Q: What does r2SCAN give for RuP4 (C2221)?
A: The ΔH_f is -0.49 eV per atom.

Task: estimate the rev-vdW-DF2 result for Sn5SSe8Te (P3m1).
Answer: mean density of states in a window of roughly ±0.4 eV centred on E_F 0.186 states/eV per atom

Task: estimate the PBEsol+U+SOC result for Mn₂Sn₂Tm (No. 139) (lattice parameters set to TmMn₂Ge₂ values).
Answer: net magnetic moment μ 1.03 Bohr magnetons per atom

Q: What does LDA give for AlGaSe₄Sr (No. 125)?
A: The theoretical lowest direct band-gap energy E_dir is 1.909 eV.

Task: estimate the mBJ result for C₃H₃IN₂O₃ (No. 11) (P = 3 GPa).
Answer: theoretical VBM–CBM gap 2.98 eV

Task: estimate the PBEsol result for Ca₂O₆TiW (No. 12).
Answer: lowest zone-center optical phonon frequency (negative if imaginary) 93.14 cm⁻¹

Task: estimate the r2SCAN+rVV10 result for Pt₂S₆V (No. 164).
Answer: ΔH_f -0.68 eV per atom

Task: estimate the r2SCAN+D3(BJ) result for C₈H₅BrN₂O₆ (No. 2).
Answer: theoretical lowest direct band-gap energy E_dir 2.771 eV

Q: What does MS1 give for FeLu₄Zn₃ (No. 123)?
A: The ΔH_f is -0.28 eV per atom.

Q: What does HSE06+D3(BJ) give for Ga₄In₂S₃Te₃ (No. 8)?
A: The theoretical VBM–CBM gap is 1.88 eV.

Task: estimate the PBEsol result for Ge₃Si₄ (No. 166).
Answer: mean density of states in a window of roughly ±0.2 eV centred on E_F 0.366 states/eV per atom

Q: What does BEEF-vdW give for As₃Ga₃InSb (No. 156) (remark: without LO-TO splitting)?
A: The highest-frequency Γ mode without LO–TO splitting is 237 cm⁻¹.

Task: estimate the r2SCAN result for Hf2FeIr3 (Cmmm).
Answer: theoretical VBM–CBM gap 0.00 eV

Q: What does PBEsol give for AsBaCuOSr (No. 2)?
A: The conduction-band effective mass is 0.70 m_0.

Q: What does PET-OMat-S (machine-learned potential) give for Bi₂LaPb (No. 123)?
A: The ΔH_f is -0.53 eV per atom.

Task: estimate the HSEsol result for CoFe₆Pt (No. 187) (remark: not the ground state).
Answer: net magnetic moment μ 2.57 Bohr magnetons per atom

Q: What does PBEsol give for CaO₆RaSbSc (No. 216) (remark: doubtful)?
A: The conduction-band effective mass is 0.38 m_0.

Task: estimate the HISS result for Al₃Cu₃Ni (No. 160).
Answer: theoretical VBM–CBM gap 0.00 eV

Q: What does rSCAN give for NbRhAl5 (P4/mmm)?
A: The ΔH_f is -0.55 eV per atom.

Q: What does MACE-MPA-0 (machine-learned potential) give for LuPd₂Sb (No. 225)?
A: The ΔH_f is -0.87 eV per atom.

Task: estimate the rVV10 result for C7H5P (Pc).
Answer: conduction-band effective mass 2.14 m_0

Task: estimate the rSCAN result for Ir2SnPb7 (Cm).
Answer: mean density of states in a window of roughly ±0.2 eV centred on E_F 0.393 states/eV per atom

Task: estimate the HSE06 result for O₈P₂RbTa (No. 12) (uniaxial strain ∥ [001]: +0.5%).
Answer: theoretical lowest direct band-gap energy E_dir 5.125 eV

Q: What does PBEsol give for Ti2MnIr2NiAl2 (P-4m2)?
A: The ΔH_f is -0.80 eV per atom.